Calculated properties

an isolated pair of neutral Al and Co atoms, lowest electronic state found, relative to the separate atoms by scalar-relativistic LDA (remark: not checked against measurements) -> two-body interaction energy at 0.15 Å separation 11766.1 eV, two-body interaction energy at 0.2 Å separation 6728.8 eV, two-body interaction energy at 0.25 Å separation 4293.5 eV, two-body interaction energy at 0.3 Å separation 2816.6 eV, two-body interaction energy at 0.35 Å separation 1893.9 eV, two-body interaction energy at 0.4 Å separation 1316.8 eV
isolated Ti⁰–Kr⁰ atom pair, lowest-energy state found, with respect to the isolated atoms by scalar-relativistic LDA (remark: not checked against measurements) -> two-body interaction energy at 0.25 Å separation 8454.5 eV, two-body interaction energy at 0.3 Å separation 5533.4 eV, two-body interaction energy at 0.35 Å separation 3843.2 eV, two-body interaction energy at 0.4 Å separation 2656.0 eV, two-body interaction energy at 0.45 Å separation 1864.8 eV, two-body interaction energy at 0.5 Å separation 1351.9 eV
isolated V⁰–Sr⁰ atom pair, lowest-energy state found, with respect to the isolated atoms by scalar-relativistic PBE0 (remark: not checked against measurements) -> two-body interaction energy at 2 Å separation 1.775 eV, two-body interaction energy at 2.2 Å separation 0.668 eV, two-body interaction energy at 2.4 Å separation 0.142 eV, two-body interaction energy at 2.6 Å separation -0.068 eV
an isolated pair of neutral Tc and Sn atoms, lowest electronic state found, relative to the separate atoms by scalar-relativistic ωB97M-V (remark: not checked against measurements) -> two-body interaction energy at 0.8 Å separation 599.8 eV, two-body interaction energy at 0.9 Å separation 370.9 eV, two-body interaction energy at 1 Å separation 239.1 eV, two-body interaction energy at 1.1 Å separation 157.3 eV, two-body interaction energy at 1.2 Å separation 104.0 eV, two-body interaction energy at 1.3 Å separation 68.82 eV
an isolated pair of neutral H and Rh atoms, lowest electronic state found, relative to the separate atoms by scalar-relativistic MP2 (remark: not checked against measurements) -> two-body interaction energy at 0.05 Å separation 8504.0 eV, two-body interaction energy at 0.07 Å separation 5315.6 eV, two-body interaction energy at 0.1 Å separation 3100.0 eV, two-body interaction energy at 0.125 Å separation 2143.6 eV, two-body interaction energy at 0.15 Å separation 1554.0 eV, two-body interaction energy at 0.2 Å separation 909.9 eV
isolated Ru⁰–Sn⁰ atom pair, lowest-energy state found, with respect to the isolated atoms by scalar-relativistic ωB97M-V (remark: not checked against measurements) -> two-body interaction energy at 0.8 Å separation 606.9 eV, two-body interaction energy at 0.9 Å separation 377.7 eV, two-body interaction energy at 1 Å separation 244.0 eV, two-body interaction energy at 1.1 Å separation 159.5 eV, two-body interaction energy at 1.2 Å separation 104.5 eV, two-body interaction energy at 1.3 Å separation 67.99 eV
isolated Fe⁰–Ag⁰ atom pair, lowest-energy state found, with respect to the isolated atoms by scalar-relativistic ωB97M-V (remark: not checked against measurements) -> two-body interaction energy at 0.7 Å separation 569.6 eV, two-body interaction energy at 0.8 Å separation 332.8 eV, two-body interaction energy at 0.9 Å separation 204.2 eV, two-body interaction energy at 1 Å separation 129.5 eV, two-body interaction energy at 1.1 Å separation 83.88 eV, two-body interaction energy at 1.2 Å separation 54.53 eV
isolated Zr⁰–In⁰ atom pair, lowest-energy state found, with respect to the isolated atoms by scalar-relativistic PBE0 (remark: not checked against measurements) -> two-body interaction energy at 1.3 Å separation 66.99 eV, two-body interaction energy at 1.4 Å separation 45.72 eV, two-body interaction energy at 1.5 Å separation 31.19 eV, two-body interaction energy at 1.6 Å separation 21.15 eV, two-body interaction energy at 1.8 Å separation 9.354 eV, two-body interaction energy at 2 Å separation 3.628 eV
isolated Be⁰–Ne⁰ atom pair, lowest-energy state found, with respect to the isolated atoms by scalar-relativistic CCSD(T) (remark: not checked against measurements) -> two-body interaction energy at 1.2 Å separation 3.945 eV, two-body interaction energy at 1.3 Å separation 2.817 eV, two-body interaction energy at 1.4 Å separation 2.143 eV, two-body interaction energy at 1.5 Å separation 1.713 eV, two-body interaction energy at 1.6 Å separation 1.411 eV, two-body interaction energy at 1.8 Å separation 0.981 eV
isolated Ne⁰–Kr⁰ atom pair, lowest-energy state found, with respect to the isolated atoms by scalar-relativistic PBE0 (remark: the same calculation in r2SCAN missed its lab check on noble gases' repulsion below 80 eV) -> two-body interaction energy at 0.45 Å separation 1009.0 eV, two-body interaction energy at 0.5 Å separation 755.4 eV, two-body interaction energy at 0.6 Å separation 445.3 eV, two-body interaction energy at 0.7 Å separation 264.3 eV, two-body interaction energy at 0.8 Å separation 158.7 eV, two-body interaction energy at 0.9 Å separation 98.82 eV
isolated Ga⁰–Nb⁰ atom pair, lowest-energy state found, with respect to the isolated atoms by scalar-relativistic CCSD(T) (remark: not checked against measurements) -> two-body interaction energy at 0.45 Å separation 2707.0 eV, two-body interaction energy at 0.5 Å separation 1997.6 eV, two-body interaction energy at 0.6 Å separation 1074.6 eV, two-body interaction energy at 0.7 Å separation 594.3 eV, two-body interaction energy at 0.8 Å separation 351.9 eV, two-body interaction energy at 0.9 Å separation 219.4 eV
isolated Ar⁰–Y⁰ atom pair, lowest-energy state found, with respect to the isolated atoms by scalar-relativistic LDA (remark: not checked against measurements) -> two-body interaction energy at 0.25 Å separation 7674.3 eV, two-body interaction energy at 0.3 Å separation 5028.5 eV, two-body interaction energy at 0.35 Å separation 3497.9 eV, two-body interaction energy at 0.4 Å separation 2499.3 eV, two-body interaction energy at 0.45 Å separation 1776.0 eV, two-body interaction energy at 0.5 Å separation 1294.9 eV
isolated Zn⁰–Ga⁰ atom pair, lowest-energy state found, with respect to the isolated atoms by scalar-relativistic LDA (remark: not checked against measurements) -> two-body interaction energy at 0.6 Å separation 803.4 eV, two-body interaction energy at 0.7 Å separation 465.8 eV, two-body interaction energy at 0.8 Å separation 279.2 eV, two-body interaction energy at 0.9 Å separation 168.8 eV, two-body interaction energy at 1 Å separation 100.1 eV, two-body interaction energy at 1.1 Å separation 60.91 eV
isolated Os⁰–Bi⁰ atom pair, lowest-energy state found, with respect to the isolated atoms by scalar-relativistic r²SCAN (remark: not checked against measurements; lacks spin-orbit coupling, which matters here) -> two-body interaction energy at 2 Å separation 1.277 eV, two-body interaction energy at 2.2 Å separation -1.624 eV, two-body interaction energy at 2.4 Å separation -2.379 eV
isolated Mn⁰–Zr⁰ atom pair, lowest-energy state found, with respect to the isolated atoms by scalar-relativistic Hartree-Fock (remark: not checked against measurements) -> two-body interaction energy at 2 Å separation 3.264 eV
isolated Na⁰–Hf⁰ atom pair, lowest-energy state found, with respect to the isolated atoms by scalar-relativistic LDA (remark: not checked against measurements) -> two-body interaction energy at 0.6 Å separation 621.1 eV, two-body interaction energy at 0.7 Å separation 353.9 eV, two-body interaction energy at 0.8 Å separation 213.9 eV
an isolated pair of neutral Mg and Sb atoms, lowest electronic state found, relative to the separate atoms by scalar-relativistic PBE0 (remark: not checked against measurements; the basis may hold a barely bound electron too tightly) -> two-body interaction energy at 0.4 Å separation 2200.0 eV
an isolated pair of neutral P and Cu atoms, lowest electronic state found, relative to the separate atoms by scalar-relativistic Hartree-Fock (remark: not checked against measurements) -> two-body interaction energy at 1.8 Å separation 1.269 eV, two-body interaction energy at 2 Å separation 0.046 eV
isolated S⁰–Pb⁰ atom pair, lowest-energy state found, with respect to the isolated atoms by scalar-relativistic MP2 (remark: not checked against measurements; lacks spin-orbit coupling, which matters here) -> two-body interaction energy at 1.6 Å separation 8.527 eV, two-body interaction energy at 1.8 Å separation 0.003 eV, two-body interaction energy at 2 Å separation -3.562 eV, two-body interaction energy at 2.2 Å separation -4.683 eV
an isolated pair of neutral P and Ba atoms, lowest electronic state found, relative to the separate atoms by scalar-relativistic ωB97M-V (remark: not checked against measurements) -> two-body interaction energy at 2 Å separation 1.012 eV, two-body interaction energy at 2.2 Å separation -0.933 eV, two-body interaction energy at 2.4 Å separation -1.692 eV
isolated C⁰–Au⁰ atom pair, lowest-energy state found, with respect to the isolated atoms by scalar-relativistic MP2 (remark: not checked against measurements) -> two-body interaction energy at 0.5 Å separation 748.5 eV, two-body interaction energy at 0.6 Å separation 420.4 eV, two-body interaction energy at 0.7 Å separation 237.8 eV, two-body interaction energy at 0.8 Å separation 135.8 eV, two-body interaction energy at 0.9 Å separation 78.51 eV, two-body interaction energy at 1 Å separation 45.39 eV
isolated Mn⁰–W⁰ atom pair, lowest-energy state found, with respect to the isolated atoms by scalar-relativistic MP2 (remark: not checked against measurements; lacks spin-orbit coupling, which matters here; less sure, as one determinant describes the pair poorly; far from CCSD(T), as second order isn't enough) -> two-body interaction energy at 1.5 Å separation -4.793 eV
isolated K⁰–I⁰ atom pair, lowest-energy state found, with respect to the isolated atoms by scalar-relativistic r²SCAN (remark: not checked against measurements) -> two-body interaction energy at 2 Å separation 4.058 eV, two-body interaction energy at 2.2 Å separation 0.242 eV, two-body interaction energy at 2.4 Å separation -1.856 eV, two-body interaction energy at 2.6 Å separation -2.936 eV
isolated Li⁰–Te⁰ atom pair, lowest-energy state found, with respect to the isolated atoms by scalar-relativistic MP2 (remark: not checked against measurements) -> two-body interaction energy at 0.35 Å separation 911.5 eV, two-body interaction energy at 0.4 Å separation 654.4 eV, two-body interaction energy at 0.45 Å separation 487.0 eV, two-body interaction energy at 0.5 Å separation 372.1 eV, two-body interaction energy at 0.6 Å separation 224.4 eV, two-body interaction energy at 0.7 Å separation 136.9 eV
isolated Cr⁰–W⁰ atom pair, lowest-energy state found, with respect to the isolated atoms by scalar-relativistic LDA (remark: not checked against measurements; lacks spin-orbit coupling, which matters here) -> two-body interaction energy at 1.6 Å separation -3.195 eV, two-body interaction energy at 1.8 Å separation -4.819 eV, two-body interaction energy at 2 Å separation -4.343 eV
an isolated pair of neutral Ge and Au atoms, lowest electronic state found, relative to the separate atoms by scalar-relativistic Hartree-Fock (remark: not checked against measurements) -> two-body interaction energy at 0.35 Å separation 8719.9 eV, two-body interaction energy at 0.4 Å separation 5980.1 eV, two-body interaction energy at 0.45 Å separation 4226.5 eV, two-body interaction energy at 0.5 Å separation 3028.1 eV, two-body interaction energy at 0.6 Å separation 1586.7 eV, two-body interaction energy at 0.7 Å separation 888.5 eV
isolated Al⁰–La⁰ atom pair, lowest-energy state found, with respect to the isolated atoms by scalar-relativistic Hartree-Fock (remark: not checked against measurements) -> two-body interaction energy at 0.25 Å separation 7739.7 eV, two-body interaction energy at 0.3 Å separation 5152.1 eV, two-body interaction energy at 0.35 Å separation 3526.9 eV, two-body interaction energy at 0.4 Å separation 2468.7 eV, two-body interaction energy at 0.45 Å separation 1784.6 eV, two-body interaction energy at 0.5 Å separation 1332.8 eV
neutral Ir atom interacting with a second neutral Ir atom in vacuum, lowest-energy state found, with respect to the isolated atoms by scalar-relativistic ωB97M-V (remark: not checked against measurements) -> two-body interaction energy at 1 Å separation 308.0 eV
isolated Ni⁰–Lu⁰ atom pair, lowest-energy state found, with respect to the isolated atoms by scalar-relativistic LDA (remark: not checked against measurements) -> two-body interaction energy at 0.3 Å separation 10804.1 eV, two-body interaction energy at 0.35 Å separation 7130.5 eV, two-body interaction energy at 0.4 Å separation 4792.0 eV, two-body interaction energy at 0.45 Å separation 3318.6 eV, two-body interaction energy at 0.5 Å separation 2364.6 eV, two-body interaction energy at 0.6 Å separation 1262.4 eV
an isolated pair of neutral He and Ni atoms, lowest electronic state found, relative to the separate atoms by scalar-relativistic LDA (remark: not checked against measurements) -> two-body interaction energy at 0.6 Å separation 64.24 eV, two-body interaction energy at 0.7 Å separation 36.44 eV, two-body interaction energy at 0.8 Å separation 20.41 eV, two-body interaction energy at 0.9 Å separation 11.04 eV, two-body interaction energy at 1 Å separation 5.657 eV, two-body interaction energy at 1.1 Å separation 2.656 eV
isolated Cl⁰–Zr⁰ atom pair, lowest-energy state found, with respect to the isolated atoms by scalar-relativistic r²SCAN (remark: not checked against measurements) -> two-body interaction energy at 0.25 Å separation 7471.2 eV, two-body interaction energy at 0.3 Å separation 4895.5 eV, two-body interaction energy at 0.35 Å separation 3405.0 eV, two-body interaction energy at 0.4 Å separation 2439.4 eV, two-body interaction energy at 0.45 Å separation 1736.9 eV, two-body interaction energy at 0.5 Å separation 1264.9 eV
isolated Cl⁰–Sc⁰ atom pair, lowest-energy state found, with respect to the isolated atoms by scalar-relativistic MP2 (remark: not checked against measurements) -> two-body interaction energy at 1.6 Å separation 2.688 eV, two-body interaction energy at 1.8 Å separation -2.233 eV, two-body interaction energy at 2 Å separation -4.197 eV